DFT results

compound, space group, theory, lowest optical phonon at Γ (negative if imaginary) by a learned potential [cm⁻¹], highest phonon at Γ without the LO shift by a learned potential [cm⁻¹], lowest phonon among the waves that double the cell (negative if imaginary) by a learned potential [cm⁻¹], "most imaginary phonon (negative, or 0 if there is none) by a learned potential [cm⁻¹]", top of the phonon spectrum by a learned potential [cm⁻¹], mean phonon frequency by a learned potential [cm⁻¹]
IrO5As, P212121, "PET-MAD, harmonic, on a structure that the potential relaxed and DFT didn't", 26, 810, 35, 0, 812, 398
SnZn2Zr2, P-62m, "PET-MAD, harmonic, on a structure that the potential relaxed and DFT didn't", 40, 282, 12, 0, 282, 144